Calculated properties

According to r2SCAN, a Zn atom (neighbours O at 1.94, 2.02, 2.03, 2.15 and 2.31 Å; nearest metal In at 2.94 Å; 2.32 Å from the defect) at interstitial H (charge +1; as a hydroxyl; nearest metals Zn at 2.3 Å, In at 2.4 Å, Ga at 2.5 Å, Zn at 2.7 Å and In at 3.0 Å) in amorphous oxide with a metal composition of In:Ga:Zn = 4:2:3 (remark: not checked against measurements; a learned potential made the glass; includes a lasting rearrangement of the glass; without the cell's charged background, about 0.2 eV higher per unit of positive charge; with the core hole its sign may differ) has an initial-state Zn 1s binding-energy shift (relative to its element's mean in the defect-free film) of 0.35 eV and an initial-state Zn 1s binding-energy shift (relative to the same atom without the defect) of 0.27 eV.